Task: estimate the DFT (r2SCAN) result for a niobium dopant on a hafnium site (Nb_Hf) in HfPtSi (hafnium platinum silicide) (Pnma) (substituted fraction x = 1/8).
Answer: a-axis length 6.540 angstrom, cell parameter along the b axis 3.883 angstrom, c-axis lattice parameter 7.508 angstrom, ⟨d_NN⟩ (dopant site, 15-fold coordination) 3.015 angstrom and relative variation of the volume per atom -0.691 %

Q: What does PBEsol+DMFT give for CoPd2PtSe6 (cobalt palladium platinum selenide) (R-3)?
A: The maximum PM-phase persistent d-shell moment is 0.296 μB, the largest instantaneous d-shell magnetic moment is 1.429 μB and the effective mass enhancement is 1.169.

Task: estimate the hybrid DFT (HSE06) result for the (101) face of TaNi4Al5 intermetallic (P4/mmm) (film thickness 11.2 Å) (remark: doubtful: it includes the strain energy of another functional's geometry).
Answer: surface formation energy 2.39 J m-2

Q: What does SOGGA11 give for a vanadium dopant on an arsenic site (6-fold site) in monoclinic arsenic tritelluride (substituted fraction x = 1/12) (remark: doubtful: it includes the strain energy of another functional's geometry)?
A: The substitution energy E_sub is -1.16 eV.

Task: estimate the AM05 result for an oxygen dopant on a fluorine site (O_F) in calcium hexafluorotitanate (Fm-3m) (substituted fraction x = 1/24).
Answer: total magnetization of the cell 1 μB and maximum local spin moment 0.861 μB

Q: What does DFT (r2SCAN) give for Ga7BAs4Sb4 (P1)?
A: The a-axis length is 4.105 angstrom, the cell parameter along the b axis is 7.063 angstrom and the c-axis lattice parameter is 14.23 angstrom.

Q: What does r2SCAN+rVV10 give for a neutral sulfur antisite on the germanium site (S_Ge) in CrCuGeS4 (C2/m) (pure-element reservoirs, 28-atom supercell)?
A: The E_f is 2.43 eV.

Q: What does DFT (PBEsol) give for the (010) face of Rh4NiZn intermetallic (C2/m) (film thickness 3.9 Å)?
A: The magnetization M is 0.25 μB/atom.